DFT results

Q: What does r2SCAN give for LiN12Si6Ta3 (space group P63/mcm)?
A: The shear modulus G is 74 GPa and the Young's modulus is 183 GPa.

Q: What does r²SCAN+rVV10 give for Al2Te2S (space group Cc)?
A: The shear modulus G is 19 GPa and the Young's modulus is 47 GPa.